Calculated properties

LaBiO2Se (P21/m) (+1.5% uniaxial strain along [001]) was studied in HSE, where its calculated energy gap equals 3.05 eV.

the scandium sulfide ScS2 (No. 12) was studied in MGGAC, where its calculated energy gap equals 2.08 eV.

Within r²SCAN+SOC, the yttrium gallium aluminum nitride YGa6AlN8 (No. 111) is found to have a calculated energy gap of 2.19 eV.

As measured, TiO2 (phase not stated) has a band gap of 2.9 eV. Within DD-RSH-CAM, baddeleyite-type TiO2 (No. 14) is found to have a calculated energy gap of 4.66 eV.